Simulation summary

formula & space group & system & method & remark & result \\
\hline
diamond-cubic Ge & Fd-3m, No. 227 & vanadium substitutional, at the measured lattice, charge -1, spin 1, about Td symmetry, nucleus: V with 4 Ge at 2.46 to 2.47 Å, part of the defect and with the most spin & PBEsol on HSE06 geometries & - & ∫(ρ↑ − ρ↓) dV over the atom's Voronoi cell 2.058 electrons \\
amorphous phase of In-Ga-Zn-O with 5:1:3 cation stoichiometry & - & In atom (bonded to 5 O; 2.94 Å from the defect) at interstitial H (charge +1; as a hydroxyl; nearest metals In at 2.5 Å, Ga at 2.5 Å, Zn at 2.9 Å, In at 2.9 Å and In at 3.1 Å) & LAK on r2SCAN geometries & such values missed their lab check, which had only other elements; a learned potential made the glass; includes a lasting rearrangement of the glass & quadrupole coupling constant C_Q of ¹¹⁵In -294 MHz \\